{"compound": "Cd2Hg2SeTe3", "space_group": "Pmm2", "system": "Br substituting for Te (site 1 of 2), 1 in 12", "method": "PET-OMat-S+D3(BJ) (machine-learned potential)", "ΔE_sub [eV]": -0.72}
{"compound": "KLiO (001) surface", "space_group": "#64", "system": "9.6-Å-thick slab", "method": "PET-OMat-S (machine-learned potential)", "γ_surf [J m-2]": 0.71}
{"compound": "CdZn3Se2Te2", "space_group": "#156", "system": "In-on-Cd substitution (InCd), 1 of 4 replaced", "method": "PBEsol", "ΔE_sub [eV]": 0.77}
{"compound": "TaWS2Se2", "space_group": "#6", "method": "MS1", "electronic density of states near the Fermi level (within about 0.4 eV) [states/eV per atom]": 0.367}